Calculated properties

PBEsol+DMFT run on rhombohedral Co3C in R-3c, no. 167 finished: largest long-lived d-shell local moment in the paramagnetic state = 0.493 μ_B, maximum equal-time d-shell moment = 1.521 μ_B, quasiparticle mass enhancement = 1.887
PBEsol+DMFT run on Cr2TaNbC4 in Imma, Imma order with 62% unlike pairs (remark: not the ground state) finished: largest long-lived d-shell local moment in the paramagnetic state = 1.850 μ_B, maximum equal-time d-shell moment = 2.515 μ_B
PBEsol+DMFT run on orthorhombic Cu3TeF8 in C222, no. 21 finished: largest long-lived d-shell local moment in the paramagnetic state = 0.000 μ_B, maximum equal-time d-shell moment = 0.083 μ_B, quasiparticle mass enhancement = 1.000
PBEsol+DMFT run on tetragonal MnSn2 in I4/mcm, no. 140, +0.8% [001] uniaxial strain finished: largest long-lived d-shell local moment in the paramagnetic state = 2.205 μ_B, maximum equal-time d-shell moment = 2.771 μ_B
PBEsol+DMFT run on Sr2Rh2GeSi in P4mm finished: largest long-lived d-shell local moment in the paramagnetic state = 0.000 μ_B, maximum equal-time d-shell moment = 1.146 μ_B, quasiparticle mass enhancement = 1.023
PBEsol+DMFT run on gamma-MnS in P6_3mc, no. 186, at p = 6 GPa (remark: not the ground state) finished: largest long-lived d-shell local moment in the paramagnetic state = 0.509 μ_B, maximum equal-time d-shell moment = 2.030 μ_B, quasiparticle mass enhancement = 1.627
PBEsol+DMFT run on trigonal Ba3Mn2FeO9 in P3m1, no. 156, biaxial ε∥ = -0.75%, (0001) plane finished: largest long-lived d-shell local moment in the paramagnetic state = 3.762 μ_B, maximum equal-time d-shell moment = 3.919 μ_B
PBEsol+DMFT run on cubic Zr15Ru in Pm-3m, no. 221 finished: largest long-lived d-shell local moment in the paramagnetic state = 0.037 μ_B, maximum equal-time d-shell moment = 1.491 μ_B, quasiparticle mass enhancement = 1.003
PBEsol+DMFT run on cubic Sr2RuAlO6 in Fm-3m, no. 225, +2% biaxial strain in (001), no Poisson relaxation (remark: not the ground state) finished: largest long-lived d-shell local moment in the paramagnetic state = 2.321 μ_B, maximum equal-time d-shell moment = 2.643 μ_B
PBEsol+DMFT run on rhombohedral Rh2CoPtAl4 in R-3m, no. 166, biaxial ε∥ = +2%, (0001) plane finished: largest long-lived d-shell local moment in the paramagnetic state = 0.637 μ_B, maximum equal-time d-shell moment = 1.427 μ_B, quasiparticle mass enhancement = 1.697
PBEsol+DMFT run on tetragonal NbCr4Al3 in P4/mmm, no. 123 finished: largest long-lived d-shell local moment in the paramagnetic state = 2.871 μ_B, maximum equal-time d-shell moment = 3.262 μ_B
PBEsol+DMFT run on Mo6Ni7 in R-3m, +2% uniaxial strain along [1-100] finished: largest long-lived d-shell local moment in the paramagnetic state = 0.185 μ_B, maximum equal-time d-shell moment = 1.804 μ_B, quasiparticle mass enhancement = 1.357
PBEsol+DMFT run on layered perovskite Sr2RuO4 finished: largest long-lived d-shell local moment in the paramagnetic state = 0.847 μ_B, maximum equal-time d-shell moment = 1.736 μ_B, quasiparticle mass enhancement = 1.938
PBEsol+DMFT run on cubic SrNbO3, biaxial ε∥ = +0.8%, (111) plane finished: largest long-lived d-shell local moment in the paramagnetic state = 0.186 μ_B, maximum equal-time d-shell moment = 1.493 μ_B, quasiparticle mass enhancement = 1.220
PBEsol+DMFT run on TiNbZn4 in F-43m finished: largest long-lived d-shell local moment in the paramagnetic state = 0.445 μ_B, maximum equal-time d-shell moment = 1.857 μ_B, quasiparticle mass enhancement = 1.291
PBEsol+DMFT run on tetragonal MnFe4Co2Pt in I4/mmm, no. 139, lattice fixed to that of MnFe4Co2Ni finished: largest long-lived d-shell local moment in the paramagnetic state = 2.434 μ_B, maximum equal-time d-shell moment = 2.964 μ_B